formula & space group & method & result \\
\hline
Hf2TiN2 & C2/m, #12 & r2SCAN meta-GGA & shear modulus 133 GPa; Young's modulus 331 GPa \\
TaCo3Ga2 & P-3m1, #164 & r2SCAN meta-GGA & ratio of the second-greatest to the greatest of the three principal plasma energies 0.87; share of sunlight that a flat surface absorbs 49 %; transmittance of daylight through a film 200 nm thick 0.00 %; plasmonic quality −ε1/ε2 at 555 nm 0.00; reflectance at 555 nm 48 %; contrast of the reflectance between polarisations at 555 nm 1 points \\
LaAs2 & P21/c & r2SCAN meta-GGA & calculated least direct gap 0.96 eV \\
La3Mo2N6 & I4/mmm, #139 & r2SCAN meta-GGA & density 7.19 g/cm³; energy above competing phases 53 meV/atom; cohesive energy 5.96 eV/atom; states at Fermi level 0.38 per eV per atom \\